Simulation summary

SnGe2SeTe2 (Cm), (010) surface, 4.2 Å film; r²SCAN; electron affinity 3.92 eV
Bi₂Sb₂SeSTe₄, freestanding sheet; HSE (remark: doubtful); electron affinity 4.86 eV
Zn₃SeTe₂ (P3m1), (112̄0)-oriented surface, film thickness 8.4 Å; RPBE; electron affinity 3.27 eV
CsCNS, (100) slab, ~8 Å thick, outermost S replaced by Se; GGA-PBE; electron affinity 1.54 eV
Pb₂SSe (P2/m), (110)-oriented surface, film thickness 7.4 Å; GGA-PBEsol; electron affinity 4.24 eV
stishovite (SiO₂), (100)-oriented surface, film thickness 6.3 Å; revPBE; electron affinity 3.71 eV [measured: SiO2 (phase not stated): electron affinity = 0.9 eV]
YTlS₂ (R3̄m), (112̄0)-oriented surface, film thickness 7.9 Å; r²SCAN; electron affinity 2.79 eV
Cs₂GeCl₆ (Fm3̄m), (111)-oriented surface, film thickness 5.7 Å; DFT-LDA; electron affinity 4.41 eV
WSSe, Cr_W center in a sheet, doped with 14.3% chromium; LAK (remark: doubtful); electron affinity 3.68 eV
GaAlN2 (Cm), (010) surface, 7.9 Å film; GGA-PBEsol; electron affinity 3.57 eV
As₂Te₃, freestanding sheet; AM05; electron affinity 4.04 eV
Pb₆S₅Se (C2/m), (100)-oriented surface, film thickness 12.6 Å; GGA-PBEsol; electron affinity 3.58 eV
BN, sheet; LAK; electron affinity 0.99 eV
GeSiO₄ (Pmn2₁), (100)-oriented surface, film thickness 8.3 Å; LAK; electron affinity 5.37 eV
AlGaInAs₃, (100) slab, ~8 Å slab cut parallel to {100} of the tetragonal parent structure, with P occupying the outermost As sites; GGA-PBEsol; electron affinity 4.20 eV
tetragonal HfO₂, (100)-oriented surface, film thickness 3.6 Å; r²SCAN; electron affinity 1.96 eV [measured: HfO2 (phase not stated): electron affinity = 2.5 eV]
Ba₂PCl (R3̄m), (112̄0)-oriented surface, film thickness 9.2 Å; GGA-PBE; electron affinity 1.80 eV
orthorhombic CaCl2 (Pnnm), (001) surface, 10.3 Å film; DFT-LDA; electron affinity 2.15 eV
zincblende GaN, (110)-oriented surface, film thickness 6.4 Å; PBE0@PBE; electron affinity 3.50 eV [measured: GaN (wurtzite, P63mc): electron affinity = 4.1 eV (298 K)]
TiS₂, freestanding sheet; GGA-PBE; electron affinity 5.65 eV
InScSb₂Te₆, neutral In_Sb center (site 1 of 2) in a sheet, 20-atom host supercell; GGA-PBEsol (remark: doubtful); electron affinity 4.80 eV
R8 Ge, (112̄0)-oriented surface, 11.1-Å-thick slab passivated with hydrogen; GGA-PBEsol; electron affinity 3.95 eV
AlGaB₂N₄ (Cm), (010)-oriented surface, film thickness 7.1 Å; GGA-PBEsol; electron affinity 3.23 eV
GeAsSe, freestanding sheet; GGA-PBEsol; electron affinity 3.78 eV
BiSbSe₂Te, freestanding sheet; GGA-PBEsol; electron affinity 4.80 eV
W2MoS3Se3, sheet; r²SCAN (remark: doubtful); electron affinity 3.81 eV
Sb₂S₂BrI, Se_I center in a sheet, doped with 16.7% selenium; GGA-PBE (remark: doubtful); electron affinity 5.34 eV
GaAl₂P₂As (Imm2), (010)-oriented surface, film thickness 5.9 Å; HSE06@PBE; electron affinity 4.78 eV
ZrO₂ (Pca2₁), (100)-oriented surface, film thickness 10.6 Å; GGA-PBE (remark: doubtful: the cells may differ in a second way, such as a distortion that only some of them made, so their differences needn't come from the stated change); electron affinity 3.33 eV [measured: ZrO2 (phase not stated): electron affinity = 2.4 eV]
ScInN₂ (P3m1), (112̄0)-oriented surface, film thickness 5.3 Å; GGA-PBEsol; electron affinity 3.55 eV
zincblende BeS (F4̄3m), (110)-oriented surface, film thickness 20.7 Å; HSE06@PBE; electron affinity 3.22 eV
AlScO₃ perovskite, (001)-oriented surface, film thickness 7.5 Å; GGA-PBE; electron affinity 2.84 eV